First-principles data

At the r2SCAN level, thallium silver palladium fluoride (Tl2AgPdF6) (space group I4/m) shows a heat of formation of -1.67 eV atom⁻¹. At the r²SCAN+rVV10 level, potassium scandium protactinium selenide (K2ScPaSe4) (space group P2/m) shows a heat of formation of -1.71 eV atom⁻¹. At the r²SCAN+rVV10 level, rubidium selenide (Rb2Se5) (space group P212121) shows a heat of formation of -0.71 eV atom⁻¹. According to r2SCAN, Sr3In2(PO4)4 (space group P21/c) has a heat of formation of -2.73 eV atom⁻¹. At the r2SCAN level, gold silicide (AuSi) (space group Cmcm) shows a heat of formation of -0.01 eV atom⁻¹. At the r2SCAN level, intermetallic Ti3Nb3Sn2 (space group Pmm2) shows a heat of formation of -0.27 eV atom⁻¹. At the r2SCAN level, BaCu(SO4)2 (space group P-1) shows a heat of formation of -1.81 eV atom⁻¹. According to r2SCAN, intermetallic NbSn2 (space group P6222) has a heat of formation of -0.08 eV atom⁻¹.